Calculated properties

| Crystal | System | Functional | Remark | Result |
|---|---|---|---|---|
| the reaction N2* → 2 N* on Ru(0001) precovered with 9.8 NH per nm² | 1.02 nm² cell | rev-vdW-DF2 | this method missed its lab check on clean surfaces' barriers; the barrier may be too high, as the path starts above the reactants' lowest state; the layer rearranges into a higher form than its reference, and a lower one may exist | Ea,rev (from separately adsorbed products) 2.07 eV; transition-state energy referenced to the vapor-phase reactant 2.01 eV; change in apparent activation energy relative to the clean surface, both measured from the gas phase 1.31 eV |
| dissociation of adsorbed SiH4 into adsorbed SiH3 and H on Br-precovered Mo(110) (6.2 Br atoms per nm²) | 1.12 nm² of surface per periodic cell | optB88-vdW//rev-vdW-DF2 | the same calculation in rev-vdW-DF2 missed its lab check on clean surfaces' barriers; an adsorbed state may be short-lived | Ea,rev (from separately adsorbed products) 0.87 eV |
| the reaction SiCl4* → SiCl3* + Cl* on Si-terminated tetragonal MoSi2(112) precovered with 7.3 N per nm² | 1.24 nm² cell | RPBE//rev-vdW-DF2 | the surface itself rearranges; the layer rearranges into a lower form than its reference; the layer has a lower arrangement that the search missed; may include a further rebuilding of the surface | Ea,rev (from separately adsorbed products) 1.74 eV |
| elementary step O3* → O2* + O* on O-covered Rh(111) with 6.0 preadsorbed O atoms per nm² | 1.01 nm² of surface per periodic cell | rev-vdW-DF2 | this method missed its lab check on clean surfaces' barriers | Ea,rev (from separately adsorbed products) 2.10 eV; transition-state energy referenced to the vapor-phase reactant -2.22 eV |